Simulation summary

With r2SCAN+U, we obtain for YW2MoO8 (yttrium tungsten molybdenum oxide) (space group P2/c) a D_calc of 7.66 g/cm³ and a decomposition energy (negative if stable) of 63 meV/atom.
With r²SCAN, we obtain for ScGa15N16 (space group I-43m) a D_calc of 5.91 g/cm³, a decomposition energy (negative if stable) of 44 meV/atom and an atomization energy per atom of 4.56 eV/atom.
With r²SCAN, we obtain for Ti2Co2SnTe (titanium cobalt tin telluride) (space group I-42d) a D_calc of 7.59 g/cm³, a decomposition energy (negative if stable) of -22 meV/atom and an atomization energy per atom of 4.60 eV/atom.
With r2SCAN+rVV10, we obtain for Sr6Mg2Sb2Te5 (space group P-3m1) a D_calc of 4.62 g/cm³, a decomposition energy (negative if stable) of 19 meV/atom and an atomization energy per atom of 3.88 eV/atom.
Calculations on Zn2AsCl (space group P41212) with r2SCAN+rVV10 yield a D_calc of 4.02 g/cm³ and an atomization energy per atom of 2.53 eV/atom.
Calculations on Mg6NiO8 (magnesium nickel oxide) (space group Fm-3m) with r2SCAN+U yield a D_calc of 3.82 g/cm³ and a decomposition energy (negative if stable) of -15 meV/atom.
With r2SCAN+rVV10, we obtain for Li2CdGeSe4 (space group I-42m) a D_calc of 4.44 g/cm³, a decomposition energy (negative if stable) of -16 meV/atom and an atomization energy per atom of 3.30 eV/atom. When Li2CdGeSe4 (orthorhombic) is measured, the density is 4.357 g/cm³ (calculated from X-ray cell).
With r²SCAN, we obtain for Ti3AuGa2C2 (titanium gold gallium carbide) (space group P63/mmc) a D_calc of 7.67 g/cm³, a decomposition energy (negative if stable) of 59 meV/atom, an atomization energy per atom of 5.48 eV/atom and an electronic DOS g(EF) of 0.34 per eV per atom.
Calculations on V5Se8 (vanadium selenide) (space group P-1) with GGA-PBEsol yield a D_calc of 6.35 g/cm³, a decomposition energy (negative if stable) of 10 meV/atom and an electronic DOS g(EF) of 0.55 per eV per atom.
Calculations on CrMoO4 (space group C2/m) with r2SCAN+U yield a D_calc of 4.78 g/cm³ and a decomposition energy (negative if stable) of 54 meV/atom.
With r2SCAN+rVV10, we obtain for Bi2Pt2O7 (space group Fd-3m) a D_calc of 10.89 g/cm³, a decomposition energy (negative if stable) of 19 meV/atom and an atomization energy per atom of 4.42 eV/atom.
With r²SCAN, we obtain for Ag2HfO3 (silver hafnium oxide) (space group P6322) a D_calc of 8.18 g/cm³, a decomposition energy (negative if stable) of 42 meV/atom and an atomization energy per atom of 5.37 eV/atom.
Calculations on RbKTl2Te4 (rubidium potassium thallium telluride) (space group I422) with r2SCAN+rVV10 yield a D_calc of 6.12 g/cm³, a decomposition energy (negative if stable) of 7 meV/atom and an atomization energy per atom of 2.72 eV/atom.
Calculations on Ba2ZnTeF4 (space group Pm) with r²SCAN yield a D_calc of 5.24 g/cm³, a decomposition energy (negative if stable) of 51 meV/atom and an atomization energy per atom of 4.64 eV/atom.
Calculations on Li7Ta7WO24 (space group R3) with r²SCAN yield a D_calc of 7.45 g/cm³, a decomposition energy (negative if stable) of 5 meV/atom and an atomization energy per atom of 6.54 eV/atom.
Calculations on WOsIr2 (space group Pmmn) with r²SCAN yield a D_calc of 21.82 g/cm³, a decomposition energy (negative if stable) of 30 meV/atom, an atomization energy per atom of 7.88 eV/atom and an electronic DOS g(EF) of 0.50 per eV per atom.
Calculations on SrTh2BiSb2 (strontium thorium bismuth antimonide) (space group P-3m1) with r2SCAN+rVV10 yield a D_calc of 8.08 g/cm³, a decomposition energy (negative if stable) of 24 meV/atom, an atomization energy per atom of 4.89 eV/atom and an electronic DOS g(EF) of 0.38 per eV per atom.
Calculations on YCuF4 (yttrium copper fluoride) (space group I41/a) with r²SCAN yield a D_calc of 4.81 g/cm³, a decomposition energy (negative if stable) of 151 meV/atom and an atomization energy per atom of 5.20 eV/atom.
Calculations on rhodium vanadate (space group I41md) with r²SCAN yield a D_calc of 5.96 g/cm³, a decomposition energy (negative if stable) of 24 meV/atom and an atomization energy per atom of 5.41 eV/atom.
Calculations on ordered AlSb0.5As0.5 (space group P-4m2) with r2SCAN+rVV10 yield a D_calc of 4.04 g/cm³, a decomposition energy (negative if stable) of 24 meV/atom and an atomization energy per atom of 3.73 eV/atom.
With r²SCAN, we obtain for Sr3NiCu2 intermetallic (space group C2/m) a D_calc of 4.53 g/cm³, an atomization energy per atom of 2.98 eV/atom and an electronic DOS g(EF) of 0.468 per eV per atom.
With r²SCAN, we obtain for Zr5CN4 (space group P63/mmc) a D_calc of 7.08 g/cm³, a decomposition energy (negative if stable) of 13 meV/atom, an atomization energy per atom of 7.30 eV/atom and an electronic DOS g(EF) of 0.22 per eV per atom.
With r²SCAN, we obtain for Mn2ThU7N16 (manganese thorium uranium nitride) (space group P4mm) a D_calc of 11.55 g/cm³, a decomposition energy (negative if stable) of 45 meV/atom, an atomization energy per atom of 6.36 eV/atom and an electronic DOS g(EF) of 0.40 per eV per atom.
With B3LYP, we obtain for Ba13LaAcSn13O42 (space group P1) a D_calc of 6.98 g/cm³ and a decomposition energy (negative if stable) of 14 meV/atom.